Simulation summary

Task: estimate the HSE06 result for CsAsTeO6 in Imma.
Answer: theoretical electronic band gap 1.88 eV

Task: estimate the HSE06 result for YIn(PO4)2 in I-4m2.
Answer: theoretical lowest direct bandgap 5.29 eV

Q: What does HSE06 give for rhombohedral Gd3InO6 in No. 148?
A: The V/N is 15.0 Å³/atom.

Q: What does r2SCAN+rVV10 give for monoclinic BaLaF5 in No. 15?
A: The ΔHf is -4.39 eV atom⁻¹.

Task: estimate the r2SCAN result for rhombohedral Zr5Ga2C3(10-11) surface in No. 166.
Answer: surface energy 2.05 J/m2

Q: What does r2SCAN give for orthorhombic La2Ni2Ge(010) surface in No. 71 (non-spin-polarized)?
A: The surface energy is 0.90 J/m2.

Task: estimate the r2SCAN result for cubic Sr3Ni4Zn4 in No. 217.
Answer: shear modulus G 31 GPa and elastic modulus (E) 80 GPa

Task: estimate the r2SCAN+U result for cubic SrVO3.
Answer: site magnetic moment (max.) 0.87 μ_B, magnetization 0.21 T, magnitude of the spin polarisation of the Fermi-level density of states 100 % and energetic preference for ferromagnetism over the lowest-lying alternative ordering 26 meV per magnetic atom